Calculations on the (11-20) surface plane of NiPd (space group P3m1, No. 156) (slab thickness = 6.6 Å) with DFT (PBEsol) yield a surface energy γ of 2.0 J m-2.
With DFT (PBEsol), we obtain for the (10-11) surface plane of Sn₄CuNi₂ (space group R-3m, No. 166) (slab thickness = 3.6 Å) a surface energy γ of 0.9 J m-2.